triclinic C24H26N4O6S2 (#2) | r²SCAN+rVV10 | density-of-states mass of conduction electrons 14 m_0 | Nc at 300 K 1.3e+21 cm⁻³ | energy offset of the second conduction band from the first 0.14 eV | hole mass 2.2 m_0 | density-of-states mass md* for holes 6.5 m_0 | effective density of states in the valence band at 300 K 4.1e+20 cm⁻³